First-principles data

[AM05] Ti3C2Ge in P63/mmc, +1.6% biaxial strain in the (0001) plane: density of states N(E) averaged over approximately EF ± 0.4 eV = 0.326 states/eV per atom
[r2SCAN+rVV10] WMo2Co2 in I4mm: density of states N(E) averaged over approximately EF ± 0.4 eV = 0.600 states/eV per atom, degree of spin polarisation around EF = -36.21 %, largest local magnetic moment (spin contribution) = 1.304 μ_B
[DFT (r2SCAN)] In2B4N3P3 in C222: density of states N(E) averaged over approximately EF ± 0.4 eV = 0.139 states/eV per atom
[OFR2] Lu3ScB8 in P6/mmm, under biaxial strain of -1% in the (11-20) plane: density of states N(E) averaged over approximately EF ± 0.4 eV = 0.275 states/eV per atom, energy difference ΔE with respect to the unstrained lattice = 3.488 meV atom⁻¹, mean in-plane stress (negative in compression) = -4.771 GPa
[DFT (r2SCAN)] Ba2CrNbS5O in I4mm (remark: not the ground state): density of states N(E) averaged over approximately EF ± 0.4 eV = 0.161 states/eV per atom, degree of spin polarisation around EF = 3.67 %, ω_max(Γ) of the simulation cell = 642.2 1/cm, largest local magnetic moment (spin contribution) = 2.708 μ_B
[DFT (r2SCAN)] Zr4CP3 in Pm-3m: density of states N(E) averaged over approximately EF ± 0.4 eV = 0.383 states/eV per atom
[hybrid DFT (HSE06)] Ir2PtNiAl2 in P4mm: density of states N(E) averaged over approximately EF ± 0.4 eV = 0.426 states/eV per atom
[DFT (r2SCAN)] Ru3Zn2Si in P2/m: density of states N(E) averaged over approximately EF ± 0.4 eV = 0.899 states/eV per atom
[DFT-PBEsol] HfZrTi2Ta4Ge4 in Amm2: density of states N(E) averaged over approximately EF ± 0.4 eV = 0.556 states/eV per atom, ω_max(Γ) of the simulation cell = 270.9 1/cm
[DFT (LDA)] ZrNb2ReS8 in P3m1: density of states N(E) averaged over approximately EF ± 0.4 eV = 0.598 states/eV per atom, largest local magnetic moment (spin contribution) = 0.001 μ_B
[DFT (r2SCAN)] SiGe5P6 in Cm: density of states N(E) averaged over approximately EF ± 0.4 eV = 0.036 states/eV per atom
[rVV10] ordered Ta3Te0.5S1.5 in Amm2: density of states N(E) averaged over approximately EF ± 0.4 eV = 0.573 states/eV per atom, G_VRH = 38.38 GPa, polycrystalline Young's modulus (Hill) = 96.04 GPa, ω_max(Γ) of the simulation cell = 290.2 1/cm, VRH Poisson's ratio = 0.251
[HISS] Ca2Co2CSi in C2/m: density of states N(E) averaged over approximately EF ± 0.4 eV = 0.230 states/eV per atom
[DFT (LDA)] MnAl2 in P6/mmm (remark: not the ground state): density of states N(E) averaged over approximately EF ± 0.4 eV = 0.757 states/eV per atom, degree of spin polarisation around EF = -38.57 %, largest local magnetic moment (spin contribution) = 2.915 μ_B
[DFT (LDA)] Mg2Ta2IBr7 in Cm, lattice fixed to that of Mg2V2IBr7: density of states N(E) averaged over approximately EF ± 0.4 eV = 0.424 states/eV per atom
[PBEsol+SOC] Mn3W3Si2 in R32: density of states N(E) averaged over approximately EF ± 0.4 eV = 0.847 states/eV per atom, ΔE_mix vs. Pm-3n Mn3Si and Pm-3n W3Si = 6.662 meV atom⁻¹